First-principles data

According to PBEsol on r2SCAN geometries, In on Hf's site in amorphous Hf41Si11N48 (mean over sites) (remark: not checked against measurements; a learned potential made the glass; other atoms move most in some hops; some hops end in hardly any well; some hops differ from the host atom's; sites were chosen for an easy hop of the host's atom) has a relative activation energy for vacancy hopping vs Hf (barrier difference less binding) of -1.42 eV.